r2SCAN+D3(BJ) predicts that a sheet of La2GeI2 [R-3m] (2 layers) has a CBM effective mass of 0.31 mₑ.
mBEEF gives a (100)-oriented Pt2Pd3Zn2 surface [C2/m] (slab thickness = 8.7 Å) (remark: doubtful: it includes the strain energy of another functional's geometry) a surface energy of 1.6 J/m^2.
r²SCAN predicts that a (100)-oriented Ca2CuFeO3S surface [P4/nmm] (slab thickness = 9.4 Å) has a density of states within about 0.2 eV of the Fermi energy of 0.126 states/eV per atom, a DOS spin polarization near EF of -50.82 % and a largest atomic spin magnetic moment of 3.748 μB.
r²SCAN gives the neutral point defect V_Zn in Hf5Zn [P4/mmm] (24-atom simulation cell) a density of states within about 0.4 eV of the Fermi energy of 1.056 states/eV per atom.
r2SCAN+SOC predicts that the point defect Cl_F (site 1 of 2) in WHg2TlF6 [Immm] (1 of 18 replaced) has a density of states within about 0.4 eV of the Fermi energy of 0.576 states/eV per atom.
r²SCAN gives a (100)-oriented Mn2Pd6Ag surface [C2/m] (slab thickness = 4.1 Å) (remark: not the ground state) a net spin moment of 1.2 Bohr magnetons per atom.
HSE predicts that a (010)-oriented Hf2ZrIn3 surface [Cmmm] (slab thickness = 13.1 Å) (remark: doubtful: it includes the strain energy of another functional's geometry) has a surface energy of 1.4 J/m^2.
GGA-PBEsol gives Nb3C2 [R-3c] a stiffness matrix element C33 of 448.3 GPa, a stiffness matrix element C44 of 147.0 GPa, a Voigt-Reuss-Hill Poisson ratio ν_VRH of 0.283, a longitudinal wave velocity of the polycrystalline aggregate of 7.609 km/s, a transverse elastic wave velocity in the polycrystal of 4.183 km/s and a θD from the mean sound velocity of 594.4 K.
HSE gives the (001) surface of ZnAs2 [P43212] (14.5 Å film) an electron affinity (EA) of 3.3 eV.
r²SCAN gives the neutral point defect F_i in VNb4O12 [P1] (34-atom simulation cell) a net spin magnetisation per cell of 1 μB and a largest atomic spin magnetic moment of 0.798 μB.
LDA predicts that the point defect Ta_Ni in nickel aluminum oxide [I41/amd] (1 of 4 replaced) (remark: doubtful: it includes the strain energy of another functional's geometry) has an energy of substitution of -2.3 eV.
TM predicts that a freestanding sheet of 3R-Lu2CCl2 (1-layer-thick film) has a hole conductivity effective mass (directional harmonic mean) of 0.737 mₑ.